Crystal; Symmetry; System; Functional; Remark; Result; experimental value
BiGaO6W; P312; -; DFT-PBEsol; -; "mean electronic relative permittivity 6.515; long-wavelength refractive index (mean over directions) 2.552; birefringence (extraordinary less ordinary index) 0.038"; -
Bi2CaO6Zr; R3; at 6 GPa; DFT (LDA); -; "mean electronic relative permittivity 5.832; long-wavelength refractive index (mean over directions) 2.415; birefringence (extraordinary less ordinary index) -0.092"; -
Cl6Cs2Po; Fm-3m; -; DFT-r2SCAN; -; "mean electronic relative permittivity 3.027; long-wavelength refractive index (mean over directions) 1.740; birefringence (extraordinary less ordinary index) 0.000"; refractive index = 1.86 (cubic, at 589 nm)
Mg3SSe2Te3Zn3; Pm; -; DFT-PBEsol; doubtful; "mean electronic relative permittivity 6.591; long-wavelength refractive index (mean over directions) 2.567"; -
As2In3P; Cmc2_1; -; AK13; doubtful; "mean electronic relative permittivity 9.447; long-wavelength refractive index (mean over directions) 3.074"; -
Ca6HfSSe7; I4mm; -; AK13; -; "mean electronic relative permittivity 4.586; long-wavelength refractive index (mean over directions) 2.141; birefringence (extraordinary less ordinary index) -0.002"; -
AlCuInLiSe4; I-4; -; DFT-PBEsol; doubtful; "mean electronic relative permittivity 7.595; long-wavelength refractive index (mean over directions) 2.756"; -
AlCa2In3O8; Pm; -; DFT-r2SCAN; -; "mean electronic relative permittivity 3.658; long-wavelength refractive index (mean over directions) 1.913"; -
HfO6Ti; Pm; -; AK13; -; "mean electronic relative permittivity 4.180; long-wavelength refractive index (mean over directions) 2.044"; -
As3Mg2P; Cmc2_1; -; DFT-r2SCAN; doubtful; "mean electronic relative permittivity 9.805; long-wavelength refractive index (mean over directions) 3.131"; -
Al2BGa2P5; R3m; +1.5% biaxial strain in the (10-10) plane, other dimensions held; DFT-r2SCAN; doubtful; "mean electronic relative permittivity 8.803; long-wavelength refractive index (mean over directions) 2.967"; -
AsLu2O8V; I-4m2; -; DFT-r2SCAN; -; "mean electronic relative permittivity 3.778; long-wavelength refractive index (mean over directions) 1.944; birefringence (extraordinary less ordinary index) 0.157"; -